Calculated properties

Si(111), with one H on each top Si atom, etch step (*Si)GeHF2 + HCl(g) → *SiH + GeHClF2(g) (HCl breaking the last Ge-Si back bond), 1.15 nm² cell by r²SCAN+rVV10 (remark: its k-points omit Γ, so the gap may be too wide) -> position of the slab's lowest empty electronic level after the step and loss of any gaseous product (vacuum level set to zero) -3.62 eV